Computed values

Task: estimate the HSE06 result for cubic Cu4ZnZr in F-43m.
Answer: bulk modulus 129 GPa

Q: What does rVV10 give for VWMoSe6 in P3m1?
A: The bulk modulus is 48 GPa.